B2GP-PLYP-D3(BJ)//ωB97X-D3(BJ) gives the reaction SiCl2(OSiH3)(g) + e⁻ → SiCl2⁺(g) + SiH3O(g) + 2e⁻ (remark: not checked against measurements) a 0 K thermochemical threshold energy of 13.42 eV. rev-vdW-DF2//r2SCAN+rVV10 predicts that the reaction O-H* + HfCl4 → O-HfCl3* + HCl at a full inhibitor layer of bis(dimethylamino)dimethylsilane (bound by SiMe2(NMe2)2 + H* → SiC4H12N* + C2H7N; 2.0 per nm²), less one molecule per cell, on a-TiO2 slab with 4.1 surface OH per nm² (supercell area of 1.46 nm²) (remark: not checked against measurements; from a constrained structure, not a true saddle; one patch of a glass that a learned potential made) has a transition-state energy relative to the separated reactants of -1.17 eV, an energy barrier with respect to the adsorbed state of 0.35 eV and a TS energy on the inhibited surface relative to that on the uninhibited surface, each at its best site of 0.00 eV. LAK on r2SCAN geometries predicts that an H atom (neighbours Zn at 1.68 Å (which has 4 O), Zn at 1.99 Å (4 O); nearest O at 2.35 and 2.55 Å) at interstitial H (charge 0; as H on metal; nearest metals Zn at 1.7 Å, Zn at 2.0 Å, Zn at 2.5 Å, In at 2.6 Å and Zn at 3.0 Å) in amorphous indium gallium zinc oxide with an atomic ratio of In:Ga:Zn = 5:1:6 (remark: a learned potential made the glass; the structure isn't a minimum in HSE06; this form is never the stable one in HSE06) has an isotropic hyperfine constant A_iso of ¹H of 599 MHz, a ¹H HFCC (smallest-magnitude principal component) of 597 MHz, a second-strongest principal hyperfine coupling to the hydrogen-1 nucleus of 599 MHz and a ¹H HFCC (largest-magnitude principal component) of 600 MHz. r2SCAN gives interstitial O (O_i) in β-gallium sesquioxide (No. 12) (lowest-energy configuration for each charge state) (remark: not checked against measurements) a lowest principal elastic dipole moment at charge 0 (positive sign: defect expands the lattice) of 5.2 eV, an intermediate principal elastic dipole component, charge 0 (sign convention: positive = expansive) of 10.2 eV and a largest principal value of the elastic dipole tensor in charge state 0 (positive for lattice expansion) of 16.0 eV. optB88-vdW//r2SCAN+rVV10 gives bis(cyclopentadienyl)ruthenium adsorbed on a full inhibitor layer of butanethiol (bound by BuSH → C4H9S* + ½ H2; 5.7 per nm²) on bare (0001) face of ruthenium (supercell area of 1.57 nm²) (remark: not checked against measurements) an E_ads of the molecule (negative = bound) of -0.76 eV. r2SCAN ΔSCF gives a W atom (bonded to 14 W at 2.69 to 3.18 Å; 4.4 Å into the electrode from the electrode's outer plane) in a stack of sandwich of m-phase HfO2(010) between tungsten (110) slabs (oxygen content raised by 5.6 atoms per nm²) (remark: atoms' shifts narrowly missed their lab check; one small model of the interface) a Fermi-level-referenced W 4f7/2 binding energy (calibrated with one measured line) of 31.09 eV and a XPS binding-energy shift of W 4f referenced to the average line in the electrode's interior of 0.00 eV. HSE06 ΔSCF on r2SCAN geometries predicts that the H–H complex (H_i–H_i) in hexagonal boron nitride (at the measured lattice, charge 0, atom: B with 3 N at 1.45 Å, 2.3 Å from the defect) (remark: such values missed their lab check, which had only other elements) has a change in boron 1s binding energy from its perfect-crystal value of 0.03 eV. LAK on r2SCAN geometries gives an In atom (with a share of the trapped electrons; neighbours O at 2.14, 2.15, 2.20 and 2.22 Å; nearest metal In at 3.02 Å; 1.61 Å from the defect) at an O vacancy (charge 0; the missing O was bonded to 4 In; nearest metals In at 1.6 Å, In at 2.0 Å, In at 2.2 Å, In at 2.6 Å and Ga at 3.7 Å) in amorphous indium gallium zinc oxide with an atomic ratio of In:Ga:Zn = 4:1:1 (remark: such values missed their lab check, which had only other elements; a learned potential made the glass; it may ionize in a larger cell) a C_Q(¹¹⁵In) of 164 MHz and a quadrupolar asymmetry parameter η_Q of 0.87. r2SCAN+rVV10 predicts that a single Cl adatom on Co(0001) (remark: this method missed its lab check on barriers) has an adatom migration barrier for hopping in the most favourable direction of 0.212 eV. ωB97M-V//r2SCAN+rVV10 gives the etch step *ZrBr + HBr(g) → *ZrBr-Br + H (on 1 O) (HBr splitting its H-Br bond; once the site has reacted with 1 HBr) on bare monoclinic ZrO2(-111) (1.33 nm² cell) (remark: not checked against measurements; a barrierless path may exist; a higher saddle may lie on the way; other bonds change too; the product isn't quite the equation's; the saddle covers only a later part of the step; the saddle covers only part of the step) an E_b,rev of 0.78 eV. rev-vdW-DF2//r2SCAN+rVV10 gives the ligand transfer F* + AlCl(CH3)2 → Cl* + AlF(CH3)2, which hands Cl to a top Sc atom (originally bonded to 5 F) on ScF3(100), fivefold site (cell area 1.62 nm²) (remark: r2SCAN+rVV10 missed its lab check on barriers; a lower path may exist; no saddle was found) a reaction barrier with respect to the adsorbed reactant of 1.81 eV. r2SCAN gives a Ga atom (bonded to 5 O; to 4 O without the defect; 3.74 Å from the defect) at interstitial H (charge -1; as H on metal; nearest metals Ga at 1.7 Å, Ga at 1.8 Å, Ga at 3.2 Å, Ga at 3.3 Å and Ga at 3.6 Å) in amorphous Ga-Zn oxide (Ga:Zn = 2:1) (remark: such values missed their lab check; a learned potential made the glass; usually not the lowest form at this charge; includes a lasting rearrangement of the glass) a ⁷¹Ga C_Q of 12.3 MHz and a quadrupolar asymmetry parameter η_Q of 0.17. r2SCAN+rVV10 predicts that SiMe3Cl adsorbed on a free monolayer of MoS2, with one top S in 16 missing (coverage 0.72 per nm², intact) has a distortion energy of the surface on adsorption of 0.00 eV, a distortion energy of the adsorbate, E_dist,ads of 0.01 eV, an interaction energy between the deformed adsorbate and the deformed surface of -0.45 eV and a non-local van der Waals contribution to the adsorption energy of -0.32 eV. harmonic transition-state theory on r2SCAN+rVV10//rev-vdW-DF2 predicts that the elementary step MoF6* + Zn* → MoF5* + ZnF* on Mo(110) (remark: the same calculation in rev-vdW-DF2 missed its lab check on barriers; only an estimate, as no saddle converged; further bonds break past the saddle) has a log10 of the reverse reaction rate per site in s⁻¹ at unit coverages and 300 °C of -5.1. HSE06 gives a Cd-for-Zn substitution (CdZn) in cubic zinc telluride (charge-neutral) (remark: a lower structure may have been missed; this charge state may not be the stable one) a diagonal element of the isotropic on-site force-constant matrix of Cd of 5.4 eV/Å². DD-PBE0 gives hydrogen interstitial defect in amorphous In-Ga-Zn oxide of metal composition In:Ga:Zn = 3:1:2 (remark: a learned potential made the glass; not checked against measurements; some of its traps are shallow in r2SCAN, and may ionise in a larger cell) a σ[E(OH + 2 adjacent trapped e⁻) − E(hydride)] across sites for q = -1 of 0.44 eV. r2SCAN gives F on O's site in amorphous In-Zn oxide (In:Zn = 1:1) (charge +1, as a fluoride ion, with F bonded to In at 2.15 Å, In at 2.19 Å, In at 2.50 Å, In at 2.54 Å) (remark: a learned potential made the glass) a harmonic frequency of the defect's highest localized mode with the host clamped of 431 1/cm and a net Bader charge of that fluorine atom of -0.81 e. rev-vdW-DF2 predicts that Al(CH3)3Cl on W(110) (remark: a bond is so stretched that an adsorbate may be little more than its pieces; some starts fell apart, so it may be short-lived) has a minimum bond length from adsorbed-species aluminum to surface tungsten of 2.67 Å, a minimum bond length from adsorbed-species carbon to surface tungsten of 2.34 Å, a minimum bond length from adsorbed-species hydrogen to surface tungsten of 2.01 Å, a minimum bond length from adsorbed-species chlorine to surface tungsten of 2.55 Å, a r(C–H) within the adsorbate of 1.17 Å and a maximum Al-C bond length within the adsorbate of 2.04 Å. RPBE//rev-vdW-DF2 predicts that the reaction Al(N(CH3)2)2(iPr-amd)* → Al(N(CH3)2)(iPr-amd)* + N(CH3)2* on Al-terminated θ-CuAl2(001) (iPr-amd: N,N'-diisopropylacetamidinate) (remark: this method puts whole depositions too far uphill) has a ΔE_r (each adsorbed species calculated separately) of -0.31 eV. LAK + Boltzmann transport with a constant mean free path predicts that Zr2NiP2 (No. 194) (r²SCAN geometry) (remark: the same calculation in r2SCAN missed its lab check) has an apparent charge-carrier density from the modulus of the mean Hall constant at 295 K of 0.439 ×10²² cm⁻³ and a μ_H(295 K) per nm of mean free path of 3.19 cm²/Vs. r2SCAN+rVV10 predicts that a C atom (bonded to 2 H and 2 C; 3.0 Å above the adsorbate-free surface's top heavy atom) of intact adsorbed BuSH on clean Si(100)-p(2×2) with buckled dimers (adsorbed at a surface density of 0.85 × 10¹⁴ per cm²) has a smallest bond length d(C–H) of 1.09 Å, a maximum C–H bond length of 1.10 Å, a shortest C–C bond length of 1.52 Å and a maximum C–C bond length of 1.53 Å. PBE0-D3(BJ) predicts that the gas-phase reaction AlF → Al + F (remark: not checked against measurements) has a reaction enthalpy at 298 K of 650.6 kJ/mol and a reaction entropy at 298 K and 1 bar of 108 J/(mol K). r2SCAN on HSE06 geometries gives the vacancy–Al complex (VN–AlSi) in sinoite (disilicon dinitride oxide) (charge +1, spin 1/2, about C1 symmetry, nucleus: Si with 1 O at 1.62 Å and 3 N at 1.71 to 1.75 Å, 2.89 Å from the atom with the most spin) (remark: this charge is never the stable one; not fully relaxed; the isotropic part lacks core polarization) a Si-29 contact hyperfine constant of -14.1 MHz and an A_dip(²⁹Si) (A∥ = A_iso + 2A_dip) of -1.34 MHz. rev-vdW-DF2 predicts that cyclo[CH(SiH3)CHCHCHCH]* on Si-terminated IrSi(011) (lattice axes b < a < c) (remark: this method missed its lab check; some starts fell apart, so it may be short-lived) has a binding energy to the surface (negative if bound) of -1.70 eV and a ΔE_f (vs. SiH4(g), CH4(g), H2(g)) of 4.29 eV.